1. indium monobismuthide (Fm-3m): r2SCAN-L DOS near EF (about ±0.2 eV) 0.684 states/eV per atom, Fermi-surface average of vF 10.04 10⁵ m/s
2. Sc-Pt-Ni-In compound Sc4PtNi2In (R-3m): DFT (r2SCAN) E_f -0.68 eV atom⁻¹
3. Bi3 Ga1 S3 Te3 (Pm): evGW0@r2SCAN computed direct band gap 1.289 eV, median energy of optical transitions 3.628 eV
4. WVPd4 (P4/mmm): DFT (r2SCAN) DOS near EF (about ±0.2 eV) 0.868 states/eV per atom
5. silicon(IV) selenide (P-3m1): N12-SX computed bandgap 1.21 eV; vs expt.: SiSe2 (phase not stated): band gap 2.4 eV
6. chalcopyrite CuBSe2: DFT-PBEsol atomic volume 16.6 Å^3/atom
7. barium aluminum niobium oxide (BaAl2NbO6) (I-42m), 4 GPa: DFT (r2SCAN) DOS near EF (about ±0.2 eV) 0.429 states/eV per atom
8. Ca-In-Sn compound Ca5In4Sn (P4/mmm): r2SCAN+SOC DOS near EF (about ±0.2 eV) 0.444 states/eV per atom
9. tantalum antimonide (Ta5Sb) (P2/m): SCAN DOS near EF (about ±0.2 eV) 0.633 states/eV per atom
10. V6C3N (R3): DFT (r2SCAN) E_f -0.76 eV atom⁻¹
11. strontium zinc silicide (Sr3Zn4Si2) (C2/m): DFT (r2SCAN) DOS near EF (about ±0.2 eV) 0.448 states/eV per atom
12. Ba1 Cu1 P1 S4 (I-4), +4.5% equibiaxial strain in (001): PET-OMAD-S (machine-learned potential) atomic volume 25.5 Å^3/atom
13. LuGa3 (I4/mmm): DFT-PBEsol DOS near EF (about ±0.4 eV) 0.465 states/eV per atom
14. Co-Cu-Ti compound Co5CuTi6 (Cmmm), +2% equibiaxial strain in (100): MACE-MPA-0 (machine-learned potential) strain energy 6.036 meV per atom, average in-plane stress (σxx + σyy)/2 (tensile > 0) 3.474 GPa
15. Ge4 Se1 Te3 (Cm): DFT (r2SCAN) (remark: doubtful) electron effective mass m* 0.16 m_e
16. lutetium yttrium oxide (LuYO4) (Cm): DFT (r2SCAN) electron effective mass m* 4.76 m_e